DFT results

| Formula | Space group | System | Theory | Theoretical band gap [eV] | experiment |
|---|---|---|---|---|---|
| ordered In0.5Al0.5N | R-3m, rhombohedral | +1% (0001) biaxial strain | HSE06@PBE | 2.85 | In0.5Al0.5N (alloy, wurtzite, P63mc): optical gap 2.56 eV (film, sputtered on sapphire, degenerate n-type 10^20-10^21 cm-3, Burstein-Moss shifted) |
| TiSi3O8 | C2/m | on the lattice of GeSi3O8 | LDA | 1.68 | - |